MoS2 in P6_3/mmc, #194, 2H, (0001)[1-100] shear, all other stress components relaxed / r²SCAN+rVV10 / stored elastic energy under 5.7% shear deformation 2.3 meV/atom / stored elastic energy under 6.1% shear deformation 2.6 meV/atom / stored elastic energy under 7% shear deformation 3.1 meV/atom
GaN in F-43m, #216, pure shear stress on the (111) plane in the [11-2] direction / r2SCAN / stored elastic energy under 21% shear deformation 98.5 meV/atom / stored elastic energy under 24.5% shear deformation 128.9 meV/atom / stored elastic energy under 28% shear deformation 162.0 meV/atom / stored elastic energy under 31.5% shear deformation 197.9 meV/atom / stored elastic energy under 35% shear deformation 236.1 meV/atom / stored elastic energy under 38.5% shear deformation 276.5 meV/atom
Ru in P6_3/mmc, #194, ordered alloy with P on 1 of 16 Ru sites, neutral Ru15P cell of symmetry Pm, in tension along [0001], other stresses relaxed / r2SCAN (remark: run without spin, though a magnetic state lies lower at the highest stress; the cell distorts with no load, and only one orientation of that was followed) / strain energy at 10.6% tensile strain 163.9 meV/atom / strain energy at 11.2% tensile strain 178.8 meV/atom / strain energy at 12.5% tensile strain 207.8 meV/atom
Ta in Im-3m, #229, pure shear stress on the (123) plane in the [-1-11] direction / r2SCAN (remark: past the first instability in r2SCAN) / stored elastic energy under 17.5% shear deformation 79.8 meV/atom / stored elastic energy under 19.8% shear deformation 96.2 meV/atom / stored elastic energy under 21% shear deformation 105.3 meV/atom / stored elastic energy under 22.8% shear deformation 117.7 meV/atom / stored elastic energy under 24.5% shear deformation 129.6 meV/atom